C12H10Br2N2Zn (P-1) by r2SCAN+rVV10 => hydrostatic pressure coefficient of the energy gap -78.9 meV/GPa, theoretical band gap volume deformation potential 1.02 eV, theoretical slope of the minimum direct gap vs. ln(V/V_0) 0.92 eV, bulk modulus −V(∂P/∂V) 12.9 GPa
CsScSnCl6 (P312) by r2SCAN+rVV10 => hydrostatic pressure coefficient of the energy gap -120 meV/GPa, theoretical band gap volume deformation potential 1.52 eV, bulk modulus −V(∂P/∂V) 12.7 GPa